Simulation summary

## FeNiTe (space group P$\bar{3}$m1), 2D sheet, 2 layers
DFT (LDA) results
calculated VBM–CBM gap: 0.00 eV

## Ca$_{2}$CuO$_{6}$Sc (space group Fm$\bar{3}$m)
MS2 results
calculated VBM–CBM gap: 0.18 eV